Relaxed structures from a DFT study of an O vacancy near the interface of HfO2 on Ga-terminated GaAs(001)

They can include metastable forms and reference structures, such as a clean host or a free molecule. Learned potentials proposed many of the starting structures, and made any amorphous part.

A periodic cell (As80Ga96H4Hf76O173), relaxed in HSE06:
429
Lattice="11.3358 11.3358 0 -11.3358 11.3358 0 0.2078 -0.655 27.7449" pbc="T T T"
Ga 5.524 8.342 0.241
Ga -7.946 10.867 0.211
Ga 3.362 10.871 0.232
Ga 8.306 11.704 0.231
Ga -3.24 11.863 0.218
Ga -5.816 8.302 0.254
Ga -5.153 13.819 0.321
Ga -0.271 3.064 0.385
Ga 5.912 14.016 0.429
Ga -0.287 14.358 0.376
Ga 2.518 5.573 0.478
Ga 2.498 16.874 0.456
Ga 0.38 8.171 0.592
Ga 0.417 19.503 0.574
Ga -2.652 5.583 0.772
Ga -2.627 16.883 0.785
As -4.137 9.761 1.529
As 7.202 9.785 1.539
As -6.919 12.637 1.601
As 4.352 12.625 1.672
As -1.431 12.673 1.725
As -1.4 1.379 1.751
As 4.223 6.903 1.751
As -9.649 9.826 1.764
As 1.673 9.822 1.774
As 4.201 18.208 1.751
As 1.358 4.074 1.903
As -4.173 15.443 1.907
As 1.336 15.391 1.895
As 7.153 15.482 1.936
As -1.216 7.034 2.026
As -1.204 18.377 2.003
Ga -11.203 11.249 3.078
Ga -5.535 11.157 3.052
Ga 5.809 11.178 3.082
Ga 0.111 11.253 3.076
Ga -8.372 13.985 3.11
Ga -5.643 5.596 3.226
Ga -2.763 8.523 3.175
Ga 8.594 8.521 3.171
Ga 2.919 14.001 3.162
Ga -5.625 16.911 3.191
Ga -2.745 2.722 3.292
Ga 2.918 8.345 3.256
Ga -2.725 14.049 3.282
Ga 2.916 19.675 3.251
Ga 0.107 5.548 3.401
Ga 0.102 16.883 3.395
As -4.172 7.026 4.58
As -6.966 9.804 4.568
As 4.372 9.808 4.575
As -1.293 9.877 4.583
As -9.814 12.624 4.562
As -4.174 12.584 4.585
As 1.496 12.616 4.585
As 7.162 12.595 4.607
As -7.014 15.453 4.581
As 4.31 15.459 4.604
As -4.165 18.357 4.557
As -1.285 21.218 4.58
As -1.354 4.128 4.72
As 1.547 6.974 4.73
As -1.353 15.463 4.72
As 1.542 18.308 4.727
Ga 0.122 2.693 6.033
Ga -2.795 5.589 6.047
Ga -5.576 8.414 6.022
Ga 0.078 8.428 6.039
Ga 5.769 8.405 6.013
Ga -8.408 11.198 5.995
Ga -2.724 11.248 6.029
Ga 2.925 11.201 6.005
Ga 8.621 11.246 6.036
Ga -5.566 14.043 5.989
Ga 0.111 14.034 6.049
Ga 5.76 14.051 6.009
Ga -2.792 16.926 6.041
Ga 0.081 19.763 6.04
Ga 2.966 5.53 6.075
Ga 2.956 16.875 6.09
As 1.525 4.113 7.442
As -1.348 6.999 7.432
As -4.152 9.822 7.426
As 7.187 9.819 7.422
As -6.987 12.634 7.398
As 4.346 12.634 7.411
As -1.348 18.336 7.431
As -1.302 1.311 7.473
As -4.18 4.143 7.473
As -6.966 6.989 7.473
As 4.374 6.983 7.463
As -9.826 9.82 7.473
As 1.508 9.815 7.476
As -1.314 12.646 7.476
As -4.183 15.478 7.462
As 1.52 15.451 7.454
Ga 2.977 2.721 8.832
Ga 0.081 5.547 8.803
Ga -2.767 8.405 8.848
Ga 8.573 8.407 8.847
Ga -5.569 11.242 8.835
Ga 5.769 11.237 8.838
Ga 2.972 14.06 8.842
Ga 0.077 16.888 8.811
Ga 0.092 -0.105 8.912
Ga -2.723 2.729 8.889
Ga -5.569 5.581 8.912
Ga 5.764 5.575 8.908
Ga -8.408 8.391 8.894
Ga 2.933 8.385 8.889
Ga 0.085 11.229 8.908
Ga -2.731 14.07 8.886
As 1.502 6.902 10.242
As 1.581 1.332 10.26
As 4.338 4.136 10.296
As -1.304 4.179 10.289
As -4.154 7.026 10.317
As 7.178 7.026 10.305
As -6.961 9.836 10.28
As -1.399 9.816 10.281
As 4.376 9.832 10.281
As 9.943 9.817 10.283
As -4.164 12.636 10.284
As 7.18 12.628 10.287
As 1.574 12.662 10.258
As -1.314 15.52 10.29
As 4.341 15.48 10.298
As 1.497 18.245 10.251
Ga 0.218 2.795 11.642
Ga 0.021 8.314 11.568
Ga 0.204 14.125 11.63
Ga 0.016 19.652 11.584
Ga 2.892 5.51 11.737
Ga -2.721 5.612 11.705
Ga -8.349 11.273 11.7
Ga 2.975 11.263 11.699
Ga -5.558 14.067 11.7
Ga 5.78 14.066 11.689
Ga 2.898 16.855 11.739
Ga -2.733 16.956 11.702
Ga -5.559 8.463 11.755
Ga 5.78 8.456 11.751
Ga -2.854 11.17 11.772
Ga 8.494 11.166 11.782
As -1.227 1.339 12.902
As -9.816 9.707 12.86
As 1.509 9.697 12.862
As -1.246 12.676 12.896
As 4.337 6.991 13.043
As -4.149 4.208 13.111
As -6.993 6.998 13.063
As -4.159 15.561 13.114
As -1.355 7.01 13.163
As -6.944 12.701 13.186
As 4.387 12.703 13.171
As 1.523 15.44 13.246
As -1.382 18.354 13.171
As 1.523 4.114 13.272
As -4.273 9.814 13.351
As 7.075 9.8 13.35
Ga -0.168 10.88 14.072
Ga 11.193 10.888 14.089
Ga -2.73 13.978 14.247
Ga -2.715 2.632 14.256
Ga 2.792 8.29 14.387
Ga 2.77 19.62 14.392
Ga 5.574 5.487 14.486
Ga 0.28 5.843 14.526
Ga 5.584 16.801 14.475
Ga 0.269 17.16 14.478
Ga 3.264 14.317 14.643
Ga 3.271 2.982 14.657
Ga -2.623 8.501 14.674
Ga 8.712 8.505 14.725
Ga -5.331 11.662 14.731
Ga 6.023 11.666 14.683
O -3.773 12.646 14.926
O 7.61 12.599 14.915
O -1.516 9.952 14.957
O 9.84 9.955 14.964
O 1.663 6.97 15.092
O 1.606 18.329 15.059
O 4.294 4.389 15.321
O 4.281 15.728 15.304
H 3.363 9.274 15.441
H -8.03 9.286 15.473
O 0.556 11.225 15.738
O -10.733 11.202 15.756
O -2.27 14.318 16.036
O -2.28 2.974 16.051
O -5.367 6.03 16.193
O 5.936 6.102 16.189
O -8.196 13.321 16.161
O 3.112 13.384 16.182
O -0.199 16.752 16.25
O -0.252 5.451 16.282
O -3.085 7.769 16.344
O 8.207 7.81 16.395
O -0.398 8.131 16.499
O -5.482 12.122 16.547
O 5.833 12.187 16.476
O -0.469 19.434 16.512
O -5.832 9.03 16.749
O 5.496 9.13 16.838
Hf -0.852 10.188 16.96
Hf 10.502 10.188 16.962
Hf 1.656 12.259 17.033
Hf -3.487 12.81 17.019
Hf 7.842 12.791 17.017
Hf -9.636 12.248 17.061
Hf 1.356 18.299 17.126
O 3.43 18.544 17.083
O 0.792 2.766 17.154
Hf 1.439 7.037 17.154
O 3.497 7.282 17.189
O 3.327 11.135 17.159
O -2.562 11.154 17.211
O 8.787 11.152 17.208
O 0.769 14.098 17.169
Hf -0.913 3.817 17.295
Hf 4.234 5.268 17.265
O -7.961 11.101 17.32
Hf -0.923 15.165 17.289
Hf 4.226 16.563 17.259
Hf -4.881 7.533 17.45
Hf 6.39 7.585 17.505
O 2.21 5.16 17.647
Hf -7.574 9.188 17.728
O 2.203 16.457 17.65
O 1.71 8.998 17.818
O 1.666 20.283 17.76
Hf -1.577 7.313 17.876
Hf 3.804 9.351 17.886
Hf -1.635 18.694 17.935
Hf 4.556 12.717 17.955
Hf -6.75 12.765 18.02
O 0.057 0.284 18.201
O 0.052 11.606 18.205
O -2.065 5.304 18.314
O -7.264 14.827 18.273
O 4.084 14.807 18.286
O -2.079 16.661 18.29
O -2.159 2.338 18.57
O 6.557 13.293 18.634
O -4.737 13.406 18.6
O -2.135 13.679 18.561
O -6.013 6.116 18.695
O 5.344 6.076 18.719
O -1.037 9.147 18.743
O -1.023 20.51 18.758
Hf 1.988 3.575 18.881
O 0.215 6.943 18.865
O -3.405 7.78 18.883
O 7.891 7.845 18.924
Hf 1.98 14.875 18.875
O 0.188 18.266 18.875
O -8.863 12.901 18.987
O 2.489 12.86 18.967
O -0.066 3.862 19.206
O 4.902 11.152 19.171
O -0.074 15.217 19.201
O -6.383 8.532 19.3
O 5.003 8.465 19.372
O -6.402 11.527 19.503
Hf 0.874 8.961 19.688
Hf 0.9 20.313 19.665
Hf -0.755 12.48 19.843
Hf -0.731 1.145 19.856
O 2.531 18.67 20.049
O 2.511 7.328 20.087
O -8.622 10.087 20.059
O 2.698 10.08 20.08
Hf -1.713 4.708 20.205
Hf -1.723 16.058 20.179
Hf -3.686 13.475 20.313
Hf 7.665 13.46 20.296
O -2.516 11.798 20.414
O 8.844 11.801 20.443
Hf -6.828 6.782 20.534
Hf 4.485 6.77 20.529
O 2.297 4.583 20.627
O 2.261 15.928 20.595
O 0.205 10.746 20.693
O 0.226 22.089 20.673
O -3.628 4.114 20.837
Hf -3.402 8.052 20.824
Hf -6.487 10.018 20.772
Hf 4.854 9.993 20.814
O -3.63 15.481 20.826
Hf 7.913 8.078 20.87
O 0.804 1.88 21.07
O -1.594 2.761 21.092
O -2.083 6.528 21.123
Hf -9.022 11.779 21.145
O 0.777 13.226 21.054
O -1.627 14.099 21.085
O -2.082 17.89 21.074
O -4.562 9.697 21.207
Hf 2.262 11.761 21.176
O 5.013 4.803 21.279
O -4.885 6.809 21.324
O 6.414 6.846 21.326
O 6.759 9.716 21.315
O 5.009 16.122 21.295
Hf 1.443 6.384 21.532
O 0.442 8.177 21.547
O -0.209 16.443 21.544
Hf 1.43 17.734 21.478
O 0.447 19.527 21.509
O -0.186 5.097 21.556
O -2.085 9.379 21.628
O 9.239 9.413 21.643
O 3.466 13.531 21.731
O -4.56 12.506 21.834
O 6.74 12.507 21.796
O -7.825 13.516 21.781
O -6.934 8.342 21.955
O 4.357 8.354 21.972
O 4.12 11.277 22.147
Hf -3.283 10.943 22.244
O -7.217 11.216 22.213
Hf 3.385 15.418 22.247
Hf 3.443 4.079 22.291
Hf 8.07 10.979 22.281
Hf -4.67 4.976 22.41
Hf -0.092 14.494 22.446
Hf -4.665 16.381 22.382
O 3.207 17.57 22.423
Hf -0.05 3.144 22.455
O 3.216 6.224 22.471
Hf -0.293 9.852 22.649
Hf -0.263 21.214 22.625
O 1.583 10.749 22.794
O -9.728 10.775 22.767
Hf -1.316 6.319 23.118
Hf -1.31 17.684 23.079
O 1.661 3.898 23.245
O -1.485 11.504 23.19
O 9.9 11.527 23.179
O 1.621 15.231 23.233
O -3.376 6.25 23.35
O -3.372 17.708 23.296
Hf -6.673 12.74 23.42
Hf 4.678 12.813 23.402
O -5.03 14.485 23.404
O -1.419 4.247 23.549
O 0.675 17.78 23.517
O 0.667 6.435 23.558
O 6.342 14.377 23.573
O -1.445 15.617 23.557
O -1.218 19.686 23.734
Hf -7.206 7.643 23.843
O -1.248 8.333 23.781
Hf 4.13 7.662 23.868
O 0.34 2.001 24.045
O -5.778 5.597 24.05
O 5.544 5.676 24.047
O -3.756 10.201 24.012
O 0.275 13.341 24.024
O 7.616 10.327 24.096
O 3.884 14.74 24.203
O 3.915 3.409 24.262
O 4.311 9.8 24.446
O -6.981 9.77 24.458
O -8.352 12.436 24.546
O 2.939 12.456 24.508
O 2.287 19.638 24.529
O -5.334 7.943 24.585
O 6.005 8.05 24.574
O 2.273 8.31 24.576
Hf -8.93 10.378 24.716
Hf 2.382 10.4 24.742
O 0.118 10.256 24.835
O 0.17 21.572 24.789
O -5.348 12.123 24.857
O 5.842 12.066 24.867
Hf 1.92 2.941 25.112
Hf -4.22 13.857 25.095
Hf 1.888 14.251 25.083
Hf -0.775 0.718 25.15
Hf 7.372 6.605 25.249
Hf -0.837 12.074 25.152
O 3.333 17.468 25.216
O -2.206 2.152 25.306
O 3.342 6.145 25.263
O -1.726 6.253 25.296
Hf -3.944 6.496 25.304
Hf -5.156 9.781 25.289
Hf 6.13 9.914 25.305
O -2.255 13.538 25.336
Hf 7.116 13.693 25.324
O -1.72 17.677 25.269
Hf 1.383 6.587 25.445
O -3.607 15.828 25.387
Hf 1.389 17.911 25.411
O -3.573 4.375 25.531
Hf -1.48 4.229 25.572
O 0.626 4.57 25.603
Hf -1.497 15.658 25.588
O 0.579 15.93 25.576
Hf -1.429 20.136 25.635
Hf 4.755 4.731 25.724
Hf -1.471 8.851 25.666
Hf 4.728 16.032 25.694
O -3.381 8.349 26.103
O 7.987 8.386 26.117
O -1.923 10.753 26.441
O 0.497 13.124 26.448
O 0.517 1.808 26.47
O 9.586 10.681 26.477
O 0.039 7.932 26.58
O -8.859 10.599 26.63
O -5.466 14.344 26.603
O 5.719 14.401 26.643
O 3.064 15.214 26.648
O 0.092 19.254 26.558
O 3.138 3.897 26.697
O -5.49 6.214 26.706
O 5.876 6.263 26.702
O 2.47 10.649 26.652
O -6.25 9.241 27.183
O 5.078 9.285 27.187
O 7.293 12.247 27.203
H -3.032 17.159 27.417
H -3.111 5.926 27.499
O 1.749 6.315 27.533
O 1.769 17.638 27.511
O -1.306 3.736 27.583
O -1.289 15.053 27.565

A periodic cell (As80Ga96H4Hf76O173, charge -1, net moment 1 μB), relaxed in HSE06:
429
Lattice="11.3358 11.3358 0 -11.3358 11.3358 0 0.2078 -0.655 27.7449" pbc="T T T"
Ga 5.512 8.332 0.241
Ga -7.96 10.847 0.224
Ga 3.355 10.858 0.228
Ga 8.312 11.691 0.235
Ga -5.86 8.263 0.292
Ga -5.154 13.892 0.295
Ga -0.258 3.048 0.387
Ga 5.914 14.005 0.441
Ga -0.364 14.307 0.381
Ga 2.514 5.549 0.468
Ga 2.469 16.834 0.472
Ga 0.39 8.158 0.59
Ga 0.414 19.49 0.591
Ga -2.639 5.572 0.766
Ga -2.655 16.898 0.783
As -4.162 9.688 1.536
As 7.194 9.777 1.541
As -6.907 12.632 1.588
As -1.601 12.589 1.602
As 4.34 12.617 1.671
As -1.398 1.368 1.756
As 4.204 6.902 1.75
As -9.66 9.817 1.778
As 1.648 9.833 1.771
As 4.162 18.16 1.773
As 1.365 4.054 1.907
As 1.284 15.347 1.889
As -4.204 15.485 1.925
As 7.154 15.481 1.936
As -1.22 7.03 2.028
As -1.214 18.37 2.01
Ga -5.536 11.122 3.029
Ga 0.013 11.283 3.005
Ga -11.208 11.239 3.09
Ga 5.797 11.172 3.079
Ga -8.36 13.955 3.104
Ga 5.695 5.601 3.213
Ga 2.895 8.351 3.245
Ga -2.807 8.485 3.192
Ga 8.586 8.517 3.176
Ga -2.753 14.012 3.223
Ga 2.884 13.982 3.158
Ga 5.675 16.907 3.235
Ga -2.748 2.717 3.29
Ga 2.899 19.653 3.26
Ga 0.104 5.537 3.392
Ga 0.081 16.858 3.393
As -4.19 6.984 4.604
As 7.157 7.037 4.576
As -6.98 9.791 4.566
As 4.356 9.805 4.571
As -1.317 9.865 4.563
As -9.818 12.618 4.569
As -4.194 12.57 4.57
As 1.444 12.591 4.555
As 7.154 12.589 4.605
As 4.288 15.433 4.604
As -7.026 15.451 4.581
As -1.295 21.213 4.589
As -1.357 4.12 4.721
As 1.536 6.97 4.726
As -1.389 15.432 4.693
As 1.519 18.288 4.73
Ga 0.117 2.687 6.034
Ga -5.59 8.401 6.02
Ga 0.058 8.428 6.022
Ga 5.754 8.416 6.023
Ga -8.418 11.182 5.995
Ga -2.741 11.238 6.011
Ga 2.888 11.194 5.982
Ga 8.61 11.244 6.038
Ga -5.576 14.032 5.977
Ga 0.087 14.024 6.029
Ga 5.744 14.036 6.008
Ga -2.807 16.908 6.027
Ga 0.067 19.749 6.043
Ga 2.956 5.527 6.072
Ga -2.808 5.564 6.06
Ga 2.941 16.861 6.088
As 1.514 4.112 7.444
As -1.359 6.993 7.426
As -4.165 9.815 7.42
As 7.173 9.825 7.431
As -6.998 12.627 7.394
As 4.319 12.62 7.399
As 1.499 15.437 7.444
As -1.366 18.321 7.426
As -1.313 1.31 7.476
As -4.195 4.122 7.481
As -6.98 6.978 7.473
As 4.361 6.983 7.465
As -9.84 9.809 7.475
As 1.489 9.808 7.47
As -1.331 12.637 7.467
As -4.196 15.469 7.458
Ga 2.969 2.716 8.827
Ga 0.07 5.548 8.802
Ga -2.777 8.401 8.839
Ga 8.56 8.398 8.843
Ga -5.58 11.237 8.829
Ga 5.747 11.24 8.837
Ga 2.957 14.052 8.832
Ga 0.065 16.879 8.804
Ga 0.08 -0.111 8.909
Ga -2.734 2.722 8.896
Ga -5.582 5.573 8.911
Ga 5.757 5.573 8.902
Ga -8.419 8.382 8.893
Ga 2.915 8.384 8.885
Ga 0.072 11.228 8.902
Ga -2.739 14.063 8.881
As 1.486 6.903 10.246
As 1.486 18.235 10.246
As 1.571 1.329 10.256
As 4.328 4.139 10.29
As -1.316 4.181 10.29
As -4.16 7.02 10.309
As 7.173 7.019 10.309
As -6.972 9.832 10.277
As -1.409 9.812 10.278
As 4.359 9.831 10.279
As 9.928 9.811 10.278
As -4.173 12.631 10.282
As 7.16 12.629 10.289
As 1.563 12.66 10.258
As -1.32 15.512 10.289
As 4.325 15.47 10.293
Ga 0.208 2.795 11.636
Ga 0.005 8.314 11.575
Ga 0.204 14.129 11.637
Ga 0.009 19.649 11.573
Ga 2.883 5.511 11.733
Ga -2.73 5.615 11.71
Ga -5.567 8.455 11.743
Ga 5.766 8.455 11.742
Ga -8.365 11.267 11.698
Ga 2.964 11.264 11.701
Ga -5.564 14.072 11.689
Ga 5.769 14.073 11.695
Ga 2.885 16.845 11.734
Ga -2.73 16.949 11.707
Ga -2.859 11.168 11.769
Ga 8.476 11.164 11.77
As -1.246 1.341 12.887
As -9.83 9.697 12.859
As 1.501 9.696 12.864
As -1.247 12.676 12.894
As -7.001 6.989 13.041
As 4.33 6.992 13.04
As -4.161 4.22 13.121
As -4.16 15.553 13.117
As -1.376 7.018 13.178
As -6.956 12.711 13.172
As 4.375 12.71 13.175
As -1.373 18.353 13.171
As 1.512 4.117 13.267
As -4.279 9.805 13.343
As 7.057 9.803 13.341
As 1.514 15.45 13.264
Ga -0.176 10.877 14.075
Ga 11.165 10.881 14.066
Ga -2.724 2.637 14.252
Ga -2.726 13.972 14.255
Ga 2.786 8.291 14.389
Ga 2.792 19.629 14.383
Ga 5.58 5.495 14.48
Ga 0.271 5.849 14.523
Ga 5.58 16.831 14.492
Ga 0.276 17.185 14.513
Ga 3.271 2.999 14.647
Ga -2.645 8.506 14.708
Ga 8.698 8.507 14.697
Ga -5.321 11.674 14.685
Ga 6.014 11.672 14.681
Ga 3.27 14.336 14.652
O -3.735 12.606 14.92
O 7.602 12.605 14.912
O -1.528 9.957 14.964
O 9.814 9.96 14.954
O 1.653 6.975 15.091
O 1.657 18.314 15.083
O 4.294 4.404 15.31
O 4.295 15.738 15.319
H -7.961 9.271 15.438
H 3.364 9.277 15.439
O -10.777 11.228 15.73
O 0.554 11.224 15.739
O -2.285 2.98 16.047
O -2.287 14.317 16.05
O -5.389 6.095 16.201
O 5.946 6.101 16.185
O -8.207 13.373 16.17
O 3.12 13.377 16.175
O -0.251 5.454 16.281
O -0.243 16.787 16.27
O -3.11 7.805 16.387
O 8.23 7.804 16.372
O -0.414 8.131 16.503
O -5.506 12.187 16.482
O 5.829 12.189 16.476
O -0.413 19.472 16.497
O 5.501 9.122 16.832
O -5.829 9.116 16.853
Hf -0.858 10.193 16.962
Hf 10.483 10.198 16.953
Hf -9.675 12.271 17.021
Hf 1.654 12.27 17.028
Hf -3.504 12.8 17.026
Hf 7.833 12.8 17.015
O 0.783 2.784 17.139
O 0.776 14.119 17.142
Hf 1.434 18.362 17.145
Hf 1.431 7.029 17.155
O 3.491 7.276 17.18
O -8.014 11.127 17.17
O 3.32 11.134 17.169
O -2.574 11.155 17.217
O 8.765 11.154 17.209
O 3.497 18.605 17.189
Hf -0.923 3.828 17.296
Hf 4.238 5.263 17.263
Hf -0.925 15.171 17.287
Hf 4.237 16.596 17.275
Hf -4.933 7.571 17.522
Hf 6.405 7.582 17.501
O 2.214 5.153 17.647
O 2.21 16.486 17.643
O 1.707 8.994 17.803
O 1.714 20.324 17.799
Hf -1.594 7.326 17.888
Hf -7.529 9.34 17.892
Hf 3.803 9.342 17.879
Hf -1.595 18.675 17.883
Hf -6.782 12.719 17.957
Hf 4.552 12.725 17.953
O 0.046 0.296 18.186
O 0.037 11.632 18.193
O -2.06 5.31 18.324
O -7.252 14.816 18.266
O 4.076 14.813 18.277
O -2.065 16.659 18.302
O -2.162 2.343 18.566
O -4.785 13.298 18.648
O 6.555 13.308 18.631
O -2.172 13.688 18.574
O -5.982 6.053 18.734
O 5.355 6.075 18.709
O -1.032 9.158 18.744
O -1.024 20.501 18.741
Hf 2.002 3.56 18.869
O 0.213 6.947 18.869
O -3.406 7.778 18.918
O 7.927 7.82 18.896
Hf 1.993 14.896 18.867
O 0.219 18.287 18.857
O -8.841 12.871 18.956
O 2.482 12.873 18.959
O -0.061 3.85 19.201
O -6.428 11.151 19.174
O 4.91 11.171 19.176
O -0.071 15.195 19.198
O -6.305 8.436 19.371
O 5.023 8.464 19.358
Hf 0.885 8.966 19.679
Hf 0.889 20.291 19.672
Hf -0.731 1.146 19.849
Hf -0.742 12.488 19.854
O 2.531 7.324 20.066
O -8.612 10.059 20.054
O 2.715 10.076 20.057
O 2.548 18.661 20.089
Hf -1.702 4.701 20.212
Hf -1.712 16.054 20.189
Hf -3.678 13.468 20.314
Hf 7.668 13.462 20.295
O -2.498 11.803 20.435
O 8.847 11.796 20.428
Hf 4.503 6.77 20.528
O 2.301 4.579 20.603
Hf -6.805 6.743 20.565
O 2.29 15.93 20.598
O 0.218 10.752 20.676
O 0.241 22.083 20.671
Hf 7.939 8.075 20.839
Hf -6.451 9.968 20.799
Hf 4.874 9.993 20.803
O -3.622 15.474 20.817
O -3.61 4.108 20.855
Hf -3.396 8.03 20.861
O 0.816 1.87 21.054
O -1.583 2.747 21.087
O -2.067 6.517 21.139
O 0.794 13.224 21.058
O -1.609 14.103 21.095
O -2.076 17.88 21.088
O -4.541 9.686 21.242
Hf -9.039 11.746 21.156
Hf 2.286 11.763 21.161
O 5.029 4.802 21.276
O 6.442 6.845 21.315
O 6.782 9.712 21.283
O 5.044 16.085 21.328
O -4.874 6.788 21.375
Hf 1.451 6.382 21.509
O 0.468 8.182 21.532
O -0.184 16.451 21.541
Hf 1.464 17.73 21.521
O 0.449 19.51 21.524
O -0.171 5.081 21.552
O -2.075 9.377 21.636
O 9.258 9.405 21.631
O -7.821 13.513 21.742
O 3.474 13.519 21.736
O -4.594 12.472 21.799
O 6.757 12.503 21.794
O -6.918 8.337 21.985
O 4.377 8.351 21.96
O -7.192 11.239 22.142
O 4.146 11.271 22.14
Hf 3.445 4.07 22.263
Hf -3.263 10.94 22.26
Hf 8.084 10.971 22.271
Hf 3.407 15.404 22.26
O 3.226 6.221 22.446
Hf -0.066 14.499 22.447
Hf -4.648 16.378 22.383
Hf -0.039 3.128 22.452
Hf -4.644 4.951 22.457
O 3.246 17.555 22.455
Hf -0.267 9.85 22.64
Hf -0.255 21.199 22.636
O -9.706 10.742 22.773
O 1.616 10.742 22.763
Hf -1.297 6.298 23.133
Hf -1.295 17.684 23.085
O 1.673 3.878 23.231
O -1.463 11.501 23.18
O 9.912 11.514 23.173
O 1.639 15.251 23.238
O -3.356 17.687 23.311
O -3.355 6.248 23.381
Hf -6.637 12.752 23.394
Hf 4.69 12.799 23.414
O -4.977 14.473 23.401
O -1.415 4.217 23.538
O 0.692 6.418 23.537
O 0.688 17.792 23.542
O 6.359 14.361 23.586
O -1.42 15.621 23.554
O -1.225 19.684 23.736
O -1.205 8.318 23.767
Hf -7.162 7.649 23.889
Hf 4.135 7.658 23.859
O 0.354 1.979 24.037
O 5.56 5.661 24.041
O -3.746 10.198 24.024
O 0.315 13.338 24.01
O -5.754 5.595 24.081
O 7.612 10.315 24.075
O 3.937 3.401 24.226
O 3.901 14.732 24.212
O 4.327 9.786 24.434
O -6.95 9.797 24.47
O -8.327 12.43 24.514
O 2.956 12.448 24.508
O 6.012 8.031 24.573
O 2.281 8.305 24.558
O 2.324 19.637 24.559
O -5.315 7.945 24.674
Hf -8.894 10.376 24.734
Hf 2.393 10.393 24.727
O 0.174 10.258 24.788
O -5.339 12.143 24.835
O 0.177 21.555 24.788
O 5.854 12.053 24.877
Hf 1.941 2.926 25.096
Hf -0.807 12.072 25.142
Hf -4.207 13.861 25.125
Hf 1.903 14.252 25.09
Hf -0.758 0.7 25.154
O 3.339 6.148 25.244
O 3.358 17.468 25.248
O -2.194 2.123 25.305
O -1.672 6.211 25.292
Hf -3.918 6.488 25.345
Hf -5.112 9.819 25.349
Hf 6.141 9.893 25.3
O -2.231 13.536 25.314
Hf 7.13 13.677 25.341
O -1.701 17.676 25.282
Hf -3.95 17.929 25.263
Hf 1.384 6.575 25.433
O -3.572 15.825 25.411
Hf 1.414 17.91 25.434
O -3.547 4.351 25.538
Hf -1.453 4.196 25.568
O 0.642 4.548 25.582
Hf -1.472 15.647 25.588
O 0.602 15.928 25.582
Hf -1.416 20.121 25.642
Hf 4.753 4.733 25.711
Hf -1.422 8.852 25.653
Hf 4.744 16.027 25.72
O -3.296 8.311 26.109
O 7.991 8.388 26.113
O -1.819 10.738 26.388
O 0.494 13.139 26.446
O 0.523 1.798 26.465
O 9.593 10.667 26.48
O 0.08 7.929 26.571
O -8.867 10.625 26.642
O 2.479 10.643 26.638
O -5.518 14.414 26.565
O 0.11 19.253 26.568
O 3.124 3.887 26.674
O -5.469 6.173 26.742
O 5.87 6.262 26.696
O 5.728 14.386 26.653
O 3.073 15.199 26.659
O -6.344 9.153 27.201
O 5.075 9.275 27.184
O 7.304 12.243 27.215
H -3.057 17.21 27.443
H -3.085 5.913 27.481
O 1.743 6.288 27.526
O 1.762 17.617 27.531
O -1.294 3.718 27.585
O -1.309 15.066 27.568
Ga -3.298 11.073 27.658
